Simulation summary

Formula; Space group; Theory; Result
tetragonal GaAl4N4As; I-4m2; PBEsol; atomic volume 13 Å³/atom
cubic Fe2NbMg; Fm-3m; r2SCAN; magnetic moment 1.1 μB per atom